Q: What does r2SCAN give for FeH3 [Pm-3m]?
A: The V$_{zz}$ at the Fe nucleus is 1.97 ×10²¹ V/m², the η of the EFG at Fe is 0.00, the V$_{zz}$ at the H nucleus is -0.40 ×10²¹ V/m², the η of the EFG at H is 0.03, the H NQCC (absolute value) is 0.027 MHz and the highest pure quadrupole resonance frequency of hydrogen is 0.021 MHz.